First-principles data

According to HISS, gold on the platinum site (site 1 of 2) in D024 TiPt3 (space group P6_3/mmc) (2.78% Au-doped) has a density of states within about 0.4 eV of the Fermi level of 0.238 states/eV per atom.